| Formula | Space group | System | experiment | Functional | Remark | Result |
|---|---|---|---|---|---|---|
| SnBa2O4 | P4/mmm | - | - | HSE06 | - | calculated direct band gap 3.21 eV |
| In2S3 | R-3c | - | In2S3 (β, I41/amd): band gap 2.0 eV | HSE06 | - | calculated bandgap 1.4 eV |
| Bi3SbS6 | P21/m | - | - | r2SCAN+rVV10 | - | donor level depth E_C − E_D (hydrogenic model) 1.8 meV; effective donor Bohr radius a_D 75.1 Å; static relative permittivity ε_r screening a point charge 57.2 |
| Al3BC | P63/mmc | - | - | r2SCAN | - | ΔE_f -0.2 eV atom⁻¹ |
| AuAg3Te2 | I4132 | - | - | r2SCAN+rVV10 | - | ΔE_f -0.1 eV atom⁻¹ |
| BeCd4Te5 | R3m | - | - | r2SCAN | - | rigidity modulus 15 GPa; Young's modulus E 40 GPa |
| SnSb2Te4 | R-3m | - | density 6.493 g/cm³ (trigonal, calculated from lattice parameters) | r2SCAN+rVV10 | - | theoretical density 6.29 g/cm³; decomposition energy (negative if stable) 3 meV per atom; cohesive energy (E_coh) 2.90 eV atom⁻¹ |
| Ga4Co2Mn | P4/mmm | (101) surface plane | - | r2SCAN | - | surface energy per unit area 1.5 J m⁻² |
| NiFeSi | Pnma | (210) surface plane, slab: large | - | learned potential, on a structure that it relaxed and DFT didn't | - | chlorine adsorption energy predicted by a machine-learning interatomic potential on a structure optimised by the potential rather than by DFT -1.19 eV; OH adsorption energy from a machine learning potential (structure relaxed with that potential, not DFT) -0.58 eV; machine-learning force field (MLFF) ΔE_ads(Cl) − ΔE_ads(OH) after MLFF relaxation with no DFT refinement -0.619 eV |
| 12R-FeLiRb2F6 | R-3m | - | - | r2SCAN+U | the magnetic order is undecided | magnetization M 0.0 μB/atom |
| Ba3SrSb2O9 | P-1 | (10-1) surface | - | r2SCAN | perhaps lowered by a distortion | surface energy per unit area 1.1 J m⁻² |
| eta2-AlCu | - | (51-1) surface plane | - | PBEsol | - | surface energy per unit area 1.5 J m⁻² |